{"formula": "trigonal V₂Mn₃Al", "sg": "P3̄m1", "case": "(101̄2) surface", "xc": "r²SCAN", "surface energy σ [J/m^2]": 2.09}
{"formula": "tetragonal Cu₄MnTe₄", "sg": "I4̄2m", "case": "(112) surface", "xc": "r²SCAN", "surface energy σ [J/m^2]": 0.28}
{"formula": "tetragonal Sc₂AlSi₂", "sg": "P4/mbm", "case": "(210) surface", "xc": "r²SCAN+rVV10", "surface energy σ [J/m^2]": 1.60}
{"formula": "Ru3Sn7", "sg": "Im-3m", "case": "(321) surface", "xc": "r²SCAN", "surface energy σ [J/m^2]": 1.15}
{"formula": "cubic PdSnS", "sg": "P2₁3", "case": "(110) surface", "xc": "r²SCAN", "surface energy σ [J/m^2]": 0.90}
{"formula": "Co2Mn3O8", "sg": "Pmn21", "case": "(010) surface", "xc": "r²SCAN", "surface energy σ [J/m^2]": 1.05}
{"formula": "MAB phase Mn₂AlB₂", "case": "(061) surface", "xc": "r²SCAN", "surface energy σ [J/m^2]": 1.95}
{"formula": "Sr2Ga", "sg": "Pnma", "case": "(210) surface", "xc": "GGA-PBEsol", "surface energy σ [J/m^2]": 0.55}
{"formula": "rhombohedral CsBrF₆", "sg": "R3̄", "case": "(213̄1) surface", "xc": "r²SCAN+rVV10", "surface energy σ [J/m^2]": 0.24}
{"formula": "WAs14O24", "sg": "P1", "case": "(1-11) surface", "xc": "r²SCAN", "surface energy σ [J/m^2]": 0.08}
{"formula": "double perovskite Ca₂MgWO₆", "case": "(001) surface", "xc": "r²SCAN", "surface energy σ [J/m^2]": 1.37}
{"formula": "orthorhombic HfTiIr", "sg": "Imma", "case": "(011) surface", "xc": "r²SCAN", "surface energy σ [J/m^2]": 2.52}
{"formula": "orthorhombic AlSiCN", "sg": "Pmn2₁", "case": "(120) surface", "xc": "r²SCAN", "surface energy σ [J/m^2]": 2.59}
{"formula": "rhombohedral Y₂Ni₃Ir", "sg": "R3̄m", "case": "(011̄2) surface, non-spin-polarized", "xc": "GGA-PBEsol", "surface energy σ [J/m^2]": 1.85}
{"formula": "orthorhombic Ba₂Pd₂Sn", "sg": "Immm", "case": "(112) surface", "xc": "r²SCAN+rVV10", "surface energy σ [J/m^2]": 0.75}
{"formula": "rhombohedral V₃Mo₃Si₂", "sg": "R32", "case": "(101̄4) surface", "xc": "r²SCAN", "surface energy σ [J/m^2]": 2.97}